Calculated properties

rev-vdW-DF2 run on amorphous SiO2 surface with 4.1 OH groups per nm², band of the bend of OH bonded to Si (mixed with the Si-O stretch of OH bonded to Si; motion of the slab's own bonds; the lower in wavenumber of 2 such; one mode per cell) at the reacting site before the step O-H* + O-SiH3* → (O)2SiH2* + H2 (earlier: SiH3(NiPr2) binds at O-H and loses NiPr2 as HNiPr2), simulation cell of 1.5 nm² (remark: such values missed their lab check in r2SCAN+rVV10; one small patch, and a learned potential made the glass) finished: ν̃_harm = 1033 cm⁻¹